{"formula": "tetragonal Al4NiPtRu2 (110) surface", "sg": "P4/mmm", "case": "6.4 Å thick film", "xc": "HSE12", "WF [eV]": 4.82}